| compound | system | functional | IAO partial charge of Cu [e] | intrinsic atomic orbital charge on the diethylenetriamine ligand [e] | ⟨q$_{IAO}$⟩ of the H₂O ligands [e] | max q$_{IAO}$(H) [e] | spin population at the Cu center |
|---|---|---|---|---|---|---|---|
| aqueous-phase [Cu(C$_4$H$_{13}$N$_3$)(H$_2$O)$_2$]2+ | square pyramidal, doublet, ligand bound by 3 amine N; ligand, in any protonation state: diethylenetriamine | ωB97M-V/SMD//B3LYP-D4 with no outer waters | 1.32 | 0.54 | 0.07 | 0.438 | 0.67 |